First-principles data

Calculations on BaCrCdH6 [P-6m2] with DFT-r2SCAN yield a magnetisation of 0.28 T and a spin polarisation at Fermi level of 0.0 %.
Calculations on Ba<sub>4</sub>GeP [I4<sub>1</sub>/amd] with DFT-r2SCAN yield a magnetisation of 0.048 T and a spin polarisation at Fermi level of 84 %.
Calculations on Am<sub>3</sub>TaO<sub>6</sub>Cl<sub>3</sub> [P6<sub>3</sub>/m] with DFT-r2SCAN yield a magnetisation of 1.02 T and a spin polarisation at Fermi level of 100 %.
Calculations on SrCu(CO<sub>3</sub>)<sub>2</sub> [P-1] with DFT-r2SCAN yield a magnetisation of 0.098 T.
Calculations on the neptunium americium oxide NpAm<sub>2</sub>O<sub>6</sub> [P-3m1] with r2SCAN+U yield a magnetisation of 1.28 T and a spin polarisation at Fermi level of 100 %.
Calculations on Gd5Y3O12 [I212121] with DFT-r2SCAN yield a magnetisation of 0.26 T.
With r2SCAN+rVV10, we obtain for the radium gold americium selenide RaAuAmSe<sub>3</sub> [Cmcm] a magnetisation of 0.42 T and a spin polarisation at Fermi level of 100 %.
Calculations on Ba<sub>4</sub>NS [C2/m] with r2SCAN+rVV10 yield a magnetisation of 0.027 T and a spin polarisation at Fermi level of 21 %.
With DFT-r2SCAN, we obtain for Sc3Rh2Si2 [Pbcm] a magnetisation of 0.035 T and a spin polarisation at Fermi level of 1 %.
With r2SCAN+U, we obtain for the rubidium strontium neptunium oxide Rb<sub>2</sub>SrNpO<sub>4</sub> [P2/m] a magnetisation of 0.23 T.
Calculations on the cesium silver manganese selenide Cs<sub>2</sub>AgMnSe<sub>4</sub> [Fddd] with r2SCAN+rVV10 yield a magnetisation of 0.091 T and a spin polarisation at Fermi level of 84 %.
Calculations on C<sub>4</sub>H<sub>10</sub>CuN<sub>12</sub> [P2<sub>1</sub>/c] with r2SCAN+rVV10 yield a magnetisation of 0.051 T.